According to r2SCAN+D3(BJ), PtTiS2Se2 (No. 164) (at 1.5 GPa) has a near-Fermi-level density of states (DOS, window half-width ≈ 0.2 eV) of 0.161 states/eV per atom.

According to r2SCAN+rVV10, V2ZrCN2 (No. 44) has a near-Fermi-level density of states (DOS, window half-width ≈ 0.2 eV) of 0.564 states/eV per atom.

According to hybrid DFT (HSE06), NiRhP (No. 216) has a near-Fermi-level density of states (DOS, window half-width ≈ 0.2 eV) of 0.343 states/eV per atom and a Fermi velocity averaged over the Fermi surface of 6.291 10⁵ m/s.

At the r2SCAN+D3(BJ) level, Ag2Pd3Sn2 (R3m) shows a near-Fermi-level density of states (DOS, window half-width ≈ 0.2 eV) of 0.295 states/eV per atom.

According to HSE12s, Ni2AuGa (P4/mmm) (-1.2% biaxial strain in the (001) plane) has a near-Fermi-level density of states (DOS, window half-width ≈ 0.2 eV) of 0.189 states/eV per atom, a Fermi velocity averaged over the Fermi surface of 4.571 10⁵ m/s, an E_strain of 2.112 meV atom⁻¹ and an average in-plane stress (tensile positive) of -2.443 GPa.

According to SCAN+rVV10, GaMnV (No. 107) (lattice parameters set to VMnAl values) has a near-Fermi-level density of states (DOS, window half-width ≈ 0.2 eV) of 0.934 states/eV per atom and a Fermi velocity averaged over the Fermi surface of 2.486 10⁵ m/s.

According to optPBE-vdW, CaGa6 (P4/mmm) (on the lattice of SrGa6) has a near-Fermi-level density of states (DOS, window half-width ≈ 0.2 eV) of 0.348 states/eV per atom.

At the rev-vdW-DF2 level, HgZr2N (No. 63) shows a near-Fermi-level density of states (DOS, window half-width ≈ 0.2 eV) of 0.536 states/eV per atom.

At the rev-vdW-DF2 level, BaIrGeO6 (P312) (remark: not the ground state) shows a near-Fermi-level density of states (DOS, window half-width ≈ 0.2 eV) of 0.608 states/eV per atom, a spin polarization around the Fermi energy of 33.11 % and a highest spin moment of any atom of 1.035 μ_B.

At the hybrid DFT (HSE06) level, AuPt (No. 129) shows a near-Fermi-level density of states (DOS, window half-width ≈ 0.2 eV) of 0.530 states/eV per atom and a Fermi velocity averaged over the Fermi surface of 6.754 10⁵ m/s.

According to hybrid DFT (HSE06), ordered WGe0.5Si1.5 (No. 8) has a near-Fermi-level density of states (DOS, window half-width ≈ 0.2 eV) of 0.057 states/eV per atom.

According to rev-vdW-DF2, Te2Se (No. 63) has a near-Fermi-level density of states (DOS, window half-width ≈ 0.2 eV) of 0.640 states/eV per atom.

According to r2SCAN+D3(BJ)-ATM, ScZrLa2Ge2 (No. 71) has a near-Fermi-level density of states (DOS, window half-width ≈ 0.2 eV) of 1.232 states/eV per atom.

At the SCAN+rVV10 level, ordered Ta0.25Nb0.75Mo (No. 47) shows a near-Fermi-level density of states (DOS, window half-width ≈ 0.2 eV) of 0.579 states/eV per atom.

At the r2SCAN+SOC level, BaAu2Sn2 (I4/mmm) (on the lattice of BaAu2Ga2) shows a near-Fermi-level density of states (DOS, window half-width ≈ 0.2 eV) of 0.381 states/eV per atom.

According to DFT (r2SCAN), Li3Zn (No. 221) (lattice parameters set to ZnAg3 values) has a near-Fermi-level density of states (DOS, window half-width ≈ 0.2 eV) of 0.378 states/eV per atom and a Fermi velocity averaged over the Fermi surface of 8.334 10⁵ m/s.